DFT results

Within HSE, ScNb$_{3}$O$_{6}$ (space group R32) is found to have an energy of formation of -2.81 eV/atom.
Within phonons alone in r2SCAN, at 300 K, Rh$_{6}$Sn$_{5}$Bi (space group P$\bar{6}$) is found to have a mean free path of electrons at 300 K in r2SCAN of 14.5 nm.